Calculated properties

Q: What does HSE06 hybrid DFT give for the (11-20) surface of Pd2NiGe4 (space group R-3m) (9.6 Å film)?
A: The D(E) averaged from about 0.2 eV below to about 0.2 eV above EF is 0.361 states/eV per atom.

Task: estimate the r2SCAN meta-GGA result for a (110)-oriented slab of FePd2Zn (thickness ≈ 8 Å).
Answer: D(E) averaged from about 0.2 eV below to about 0.2 eV above EF 0.504 states/eV per atom, spin polarization near EF -61.57 % and highest spin magnetic moment among all atomic sites 3.342 Bohr magnetons